tetragonal LiSn4Tc (I4/mcm, No. 140) | r²SCAN+rVV10 | theoretical density 7.67 g/cm3 | E_hull (compound itself excluded from the hull) -3 meV per atom | energy of cohesion 3.83 eV per atom | N(EF) 0.54 per eV per atom
tetragonal Hg2InLi2 (P4/mbm, No. 127) | r2SCAN | E_hull (compound itself excluded from the hull) 9 meV per atom | N(EF) 0.32 per eV per atom
monoclinic O8SeTe3 (P21, No. 4) | r2SCAN | electronic part of the relative permittivity (εel) 5.01
trigonal GeHP (P3m1, No. 156) | derived from a calculation of masses (PBEsol's bands fitted to HSE06's, with spin-orbit coupling) | limited electron density-of-states effective mass (HSE06) 1.18 m_e
rhombohedral Li2Pd2Sb (R-3m, No. 166), wavelength: 633, thickness: 10 | PBE | chroma in the L*a*b* color space 20 | total solar absorptance of a smooth, flat surface 36 % | luminous transmittance T_lum at a film thickness of 10 nm 49 % | spectral width of the hyperbolic region 0.00 eV
orthorhombic BiHRb2 (Pnma, No. 62) | r2SCAN | ΔHf -0.35 eV per atom
monoclinic SrTe4Y2 (P2/m, No. 10) | r²SCAN+rVV10 | theoretical density 5.05 g/cm3 | E_hull (compound itself excluded from the hull) 17 meV per atom | energy of cohesion 4.71 eV per atom
tetragonal AlNbO4 (I41md, No. 109), temperature: 300 | Boltzmann equation in PET-MAD, on a structure that the potential relaxed and DFT didn't | relative coherence contribution to the lattice thermal conductivity at 300 K (BTE, machine-learned potential) 14 % | four-phonon scattering fraction for heat-carrying phonons at 300 K (BTE, MLIP) 10 % | phonon mean free path at which the normalized cumulative κL reaches 0.5 (BTE with an MLFF, T = 300 K) 10.0 nm
triclinic Al2Ge3MoRh2 (P-1, No. 2) | r2SCAN | theoretical density 7.72 g/cm3 | E_hull (compound itself excluded from the hull) 195 meV per atom | energy of cohesion 4.86 eV per atom | N(EF) 0.22 per eV per atom
hexagonal KLiTe (P-6m2, No. 187), carriers: holes | full matrix elements in PBEsol, on HSE06's bands | full-matrix-element hole mobility 14 cm2/V·s
orthorhombic ClCuHgS (Pmma, No. 51) | HSE06 | calculated energy band gap 2.02 eV; vs observed: ClCuHgS (orthorhombic): band gap = 1.52 eV (298 K)
trigonal Al2Ga3Sc (P-3m1, No. 164) | r²SCAN, from the optical spectrum | plasma frequency of the Drude term 4.49 eV
hexagonal AlLiSr (P-6m2, No. 187) | PBE | ΔHf -0.04 eV per atom
tetragonal AlBe2LiTe4 (I-4, No. 82) | r²SCAN+rVV10 | theoretical density 4.58 g/cm3 | E_hull (compound itself excluded from the hull) 34 meV per atom | energy of cohesion 3.50 eV per atom
Ba2PdO3 (Immm) | r2SCAN | ΔHf -2.20 eV per atom
hexagonal AlAuTi (P63/mmc, No. 194) | r²SCAN+rVV10 | theoretical density 9.28 g/cm3 | E_hull (compound itself excluded from the hull) -34 meV per atom | energy of cohesion 4.71 eV per atom | N(EF) 0.57 per eV per atom
Ni3MnO6 (R3) | r²SCAN+U | mean atomic volume 9.3 Å3/atom
trigonal BaCaNNa3 (P3m1, No. 156) | r2SCAN | theoretical density 2.16 g/cm3 | E_hull (compound itself excluded from the hull) 43 meV per atom | energy of cohesion 2.36 eV per atom | N(EF) 0.43 per eV per atom
monoclinic CoCuS4 (P21/c, No. 14) | r2SCAN | spectral width of the hyperbolic region 0.00 eV | chroma in the L*a*b* color space 4 | lightness L* 64 | colour coordinate a* 1 | CIE b* -3 | smallest eigenvalue of the plasma frequency tensor 2.62 eV
cubic HfMoSi (F-43m, No. 216) | r²SCAN, for the best-conducting or the mean polarisation | energy of the first plasmon for the polarisation of highest conductivity or averaged over polarisations 15.86 eV
tetragonal CoMoP (P4/nmm, No. 129) | PBEsol | ΔHf -0.63 eV per atom
rhombohedral C3N6Sc2 (R-3c, No. 167) | DD-r²SCANH | DD-r2SCANH minimum direct gap minus fundamental gap 0.04 eV
monoclinic Na2O5PbSr2 (C2/m, No. 12) | HSE06 | calculated energy band gap 2.85 eV
LiSrP (Pnma) | r²SCAN+rVV10 | ΔHf -1.16 eV per atom